Calculated properties

Within HSE06 on r²SCAN geometries, an O atom (bonded to 2 In, 1 Ga and 1 Zn; 3.57 Å from the defect) at an O vacancy holding one H (charge -1; as H on metal; the missing O was bonded to 3 In; nearest metals In at 1.9 Å, In at 1.9 Å, In at 2.0 Å, Zn at 2.9 Å and Ga at 3.5 Å) in a-InGaZnO4 model prepared by cooling at 3 K/ps (remark: such values missed their lab check; a learned potential made the glass; metals trap two of the electrons, and in HSE06 such forms are almost never as stable as charge +1; includes a lasting rearrangement of the glass) is found to have a ¹⁷O C_Q of -2.67 MHz.
an isolated neutral Ca–Ca atom pair (lowest electronic state found, relative to the separated-atom limit) was studied in scalar-relativistic Hartree-Fock (remark: not checked against measurements), where its energy relative to the separated atoms at R = 3 Å equals 0.923 eV, its energy relative to the separated atoms at R = 3.25 Å equals 0.592 eV, its energy relative to the separated atoms at R = 3.5 Å equals 0.354 eV and its energy relative to the separated atoms at R = 3.75 Å equals 0.139 eV.
the reactant complex of the gas-phase reaction Al(CH3CH(CH3)O)(CH3)2 + SiH3OSiOSiH3 → Al(Si(CH3)(OSiH3)2)(CH3CH(CH3)O)(CH3) (singlet; second reactant: a molecular model of a twofold Si, which is a silylene; surface modeled: silica) was studied in r²SCAN-D4//ωB97X-D3(BJ) (remark: not checked against measurements), where its ΔH_298 with respect to the isolated reactants equals -88.0 kJ mol⁻¹.
Within ωB97M-V//ωB97X-D3(BJ), Br atom loss from the rearranged gas-phase AsOBr2⁺ ion to give AsOBr⁺ (remark: not checked against measurements) is found to have an energy of dissociation at 0 K of 2.23 eV.
Within rev-vdW-DF2//r²SCAN+rVV10, the reaction HfBr2* + Cl* + HBr(g) → HfBr3* + HCl(g) at a top Hf atom (originally bonded to 4 O and 3 Cl) on chlorinated (-111)-oriented slab of monoclinic HfO2 with 9.2 × 10¹⁴ chlorine atoms per cm² (periodic surface cell, 1.31 nm² in area) (remark: not checked against measurements; includes the strain of a crowded layer; may include a rearrangement of the surface) is found to have a reaction energy of the ligand's uptake of 0.03 eV.
Ca1 Pd1 Sn2 (Cmcm) (r2SCAN cell and atomic positions, with b > c > a) was studied in LAK + Boltzmann transport with a constant relaxation time (remark: the same calculation in r2SCAN missed its lab check on Hall coefficients for a constant mean free path; a component's sign depends on the scattering that is assumed), where its ordinary low-field Hall coefficient RH for B ∥ a at 295 K (negative for electrons) equals 2.39 ×10⁻¹⁰ m³/C, its ordinary RH at 295 K (H ∥ b, low-field limit, negative if electron-like) equals 4.39 ×10⁻¹⁰ m³/C, its low-field ordinary Hall coeff. (295 K, B ∥ c, n-type negative) equals 4.96 ×10⁻¹⁰ m³/C and its orientationally averaged weak-field ordinary Hall coefficient at 295 K equals 3.91 ×10⁻¹⁰ m³/C.
Within harmonic transition-state theory on RPBE//rev-vdW-DF2, the reaction MoHCp2* → MoH(Cp)* + (Cp)* on Si-terminated hexagonal MoSi2(10-11) (remark: a stray imaginary mode, so a lower structure may lie near; the surface itself rearranges; no saddle was found on the path) is found to have a log10 of the reverse rate constant in s⁻¹ at 300 °C, per site at unit coverages of -0.2.
The reaction O-H* + Hf(NMe2)4 → O-Hf(NMe2)3* + HNMe2 (Hf(NMe2)4 = tetrakis(dimethylamido)hafnium) at a full inhibitor layer of bis(dimethylamino)dimethylsilane (bound by SiMe2(NMe2)2 + H* → SiC4H12N* + C2H7N; 2.3 per nm²), less one molecule per cell, on hydroxylated monoclinic ZrO2(-111), with 4.5 bridging OH per nm² (1.33 nm² cell) was studied in r²SCAN+rVV10, where its dTS(H–N), reacting atoms equals 1.37 Å, its dTS(Hf–O), reacting atoms equals 3.00 Å, its dTS(O–H), reacting atoms equals 1.17 Å and its dTS(Hf–N), reacting atoms equals 2.25 Å.
The model's 10 In atoms bonded to two O and two P in the InP in a stack of In-terminated InP(001) capped with HfO2 was studied in PBEsol on HSE06 geometries (remark: atoms' shifts narrowly missed their lab check; one small model of the interface), where its mean initial-state In 3d BE shift vs. the mean line inside the InP equals -0.23 eV, its minimum indium 3d binding energy shift excluding final-state effects, measured from the average line inside the InP equals -0.37 eV and its maximum In 3d BE shift in the initial-state approximation, referenced to the mean BE inside the InP equals -0.12 eV.
An O atom (bonded to 1 Ga and 2 Zn; 2.86 Å from the defect) at interstitial H (charge -1; as H on metal; nearest metals Zn at 1.6 Å, Zn at 1.9 Å, Zn at 2.6 Å, Zn at 2.8 Å and Zn at 2.9 Å) in amorphous In-Ga-Zn oxide (In:Ga:Zn = 1:1:4) was studied in LAK on r²SCAN geometries (remark: such values missed their lab check; a learned potential made the glass; usually not the lowest form at this charge; includes a lasting rearrangement of the glass), where its ¹⁷O C_Q equals -4.29 MHz.
Within r²SCAN+rVV10, the reaction [C8H17S]* + HfCp(NMe2)3 → NMe2* + [C8H17S]Hf(C5H5)(NMe2)2 (HfCp(NMe2)3 = (cyclopentadienyl)tris(dimethylamido)hafnium) at a full inhibitor layer of 1-octanethiol (bound by OctSH → C8H17S* + ½ H2; 6.1 per nm²) on clean Cu(111) surface (1.48 nm² of surface per supercell) (remark: not checked against measurements; a surface atom is drawn up, over an unknown barrier; an inhibitor lifts off the surface, over an unknown barrier; from a constrained structure, not a true saddle) is found to have a transition-state energy relative to the separated reactants of 4.65 eV and an energy barrier with respect to the adsorbed state of 5.13 eV.
The reaction Si-H* + Si2Cl6 → Si-Cl* + SiH(SiCl3)Cl2 on Si(100)-(2×1), with one H on each dimer atom (1.18 nm² cell) was studied in optB88-vdW//r²SCAN+rVV10 (remark: not checked against measurements), where its adsorbed-product state energy with respect to the isolated reactants equals -0.56 eV, its reaction energy from the separated reactants to the separated products equals -0.04 eV and its desorption energy E_des of the gas-phase product equals 0.52 eV.
A C atom (in C2H6N; bonded to 3 H and N; one of 2 alike) of reacted Mo(NMe2)4 (split into C6H18MoN3 (on O) and C2H6N (on Si)) on dried amorphous SiO2, with strained, exposed Si and 1.4 free OH per nm² (coverage 0.69 per nm²) was studied in HSE06 ΔSCF on r²SCAN+rVV10 geometries (remark: not checked against measurements; one small patch, and a learned potential made the glass; the surface is metastable, as it has a lower form; other products may be lower), where its core-level C 1s binding-energy shift (relative to C bonded to 3 H and N in gaseous Mo(NMe2)4) equals 0.34 eV.
the surface reaction H2O_ads → OH_ads + H_ads on Mo(110) with 2.7 × 10¹⁴ cm⁻² of preadsorbed CH2CHCH2 (slab area 1.12 × 10⁻¹⁴ cm² per cell) was studied in rev-vdW-DF2 (remark: this method missed its lab check on clean surfaces' barriers), where its Ea from the adsorbed reactant equals 0.33 eV, its reverse activation barrier from the separately adsorbed products equals 1.72 eV and its change in apparent activation energy relative to the clean surface, both measured from the gas phase equals 0.10 eV.
An O atom (of a hydroxyl; neighbours Ga at 1.86 Å (which has 4 O), Ga at 2.18 Å (5 O); H at 0.990 Å; 0.99 Å from the defect) at interstitial H (charge -1; as a hydroxyl; nearest metals Ga at 2.5 Å, Ga at 2.6 Å, Ga at 2.6 Å, In at 2.9 Å and In at 2.9 Å) in amorphous In-Ga-Zn-O (In:Ga:Zn = 2:3:1) was studied in HSE06 on r²SCAN geometries (remark: such values missed their lab check; a learned potential made the glass; it may ionize in a larger cell; metals trap two of the electrons, and in HSE06 such forms are almost never as stable as charge +1), where its ¹⁷O C_Q equals 5.14 MHz and its ηQ equals 0.83.
Interstitial Cu (Cu_{i}) in bixbyite Sc2O3 (dopant-favourable growth limit, μ_Cu − μ_Cu(elemental) = 0 eV) was studied in r²SCAN with HSE06 band edges (remark: a lower state may be missing; not checked against measurements), where its formation energy in the +3 charge state with the Fermi level at the valence band maximum equals -2.45 eV, its formation energy in the +2 charge state with the Fermi level at the valence band maximum equals -1.64 eV, its formation energy in the +1 charge state with the Fermi level at the valence band maximum equals 0.14 eV and its defect formation enthalpy with the Fermi energy at midgap equals 2.99 eV.